Simulation summary

crystal; symmetry; functional; result
In5SnBi; P4/mmm; DFT-r2SCAN; "nearest neighbours (In–In) 3.18 Å; nearest neighbours (In–Sn) 3.18 Å; nearest neighbours (In–Bi) 3.25 Å"
TlSr₂YCu₂O₇; Pmm2, orthorhombic; DFT-r2SCAN; net magnetic moment 0.0 μB per atom
Ba₂Au₆ZnGa; R3̄m, rhombohedral; DFT-r2SCAN; "width of hyperbolic range 0.00 eV; mean interband ε2 from 800 to 2500 nm 34"
K4U3PuO12; Im-3m; r²SCAN+U; "electron density of states mass 25 m_e; effective density of conduction states at 300 K 3.1e+21 per cm³; distance to the next conduction band of its spin 0.40 eV; hole density of states mass 48 m_e; effective density of valence states at 300 K 8.2e+21 per cm³; distance to the next valence band of its spin 0.00 eV"
CrB-type SrGe; Cmcm; DFT-r2SCAN; "colour CIELAB (L*) 71; colour CIELAB (a*) -6; colour CIELAB (b*) 0.00; colour CIELAB (C*) 6"
Ba₂Pt₅Au₅; Pmmm, orthorhombic; DFT-r2SCAN; volume 21 Å³ per atom
SrScCmO₄; Cmc2₁, orthorhombic; DFT-r2SCAN; formation energy -3.5 eV per atom
Cs₄PaSe₄; I4̄2m, tetragonal; r²SCAN+rVV10; "hole mass (in the ab plane) 22 m_e; hole mass (along c) 45 m_e"